First-principles data

Formula & Symmetry & Case & Functional & Result \\
\hline
Sn$_{2}$Cd$_{2}$MgS$_{5}$ & No. 166 & - & SevenNet-l3i5 (machine-learned potential) & polycrystalline shear modulus in the Voigt-Reuss-Hill approximation 22.81 GPa; Hill-averaged Young's modulus 61.34 GPa; stiffness matrix element C11 90.87 GPa; stiffness matrix element C12 49.70 GPa; stiffness matrix element C13 52.38 GPa; stiffness matrix element C33 103.4 GPa \\
CaBeO$_{2}$ & No. 122 & +1% (001) biaxial strain & PET-OMat-S (machine-learned potential) & cell volume per atom 10.5 A^3/atom \\